First-principles data

Task: estimate the transition-state theory on optB88-vdW//r2SCAN+rVV10 result for the reaction N-H* + MoO2Cl2 → N-MoO2Cl* + HCl at a full inhibitor layer of HCOOH (bound by HCOOH + NH2* → CHO2* + NH3; 4.3 per nm²) on a-Si3N4 with an areal density of 4.3 per nm² for NH2 and 4.3 per nm² for NH (1.16 nm² supercell, gas pressure 10 Pa) (remark: not checked against measurements; an unconfirmed saddle; its edge-sharing tetrahedra may be unusually reactive; one patch of a glass that a learned potential made; the slab has a lower form; with estimated vibrations).
Answer: log10 of the rate constant of the reaction from the adsorbed state in s⁻¹ (400 °C) 4.7

Q: What does DFT-PBEsol give for Gd-substituted polar orthorhombic ZrO2 with Gd on 6.25% of cation sites and 1.56% of the O sites vacant to compensate it (0% biaxial strain relative to the polar phase's (111) plane, lowest-energy orientation for this phase, one Zr30Gd2O63 SQS cell) (remark: not checked against measurements)?
A: The energy relative to the polar Pca21 film is -0.3 meV per formula unit.

Q: What does DFT-HSE06 give for V_O + H near the interface of a-SiO2 on a-InGaZnO4 (model 2) (0.5 Å deep in a-SiO2, measured from interface 2) (remark: one site in one model; includes a wider rearrangement of the stack; the passivant doesn't stay bonded at the defect; its depth differs with its charge; not checked against measurements)?
A: The binding energy (positive if bound) relative to interstitial H 5.0 Å into the amorphous SiO2 (Fermi level at the VBM of amorphous InGaZnO4) is 0.81 eV.

Task: estimate the BEEF-vdW on rescaled rev-vdW-DF2 geometries result for Sn_Al in Al3Ta(110) (Al termination, depth 4.0 Å) (remark: the same calculation in rev-vdW-DF2 missed its lab check on pure metals).
Answer: substitution energy (Sn taken from solid α-Sn, Al returned to solid Al) 1.53 eV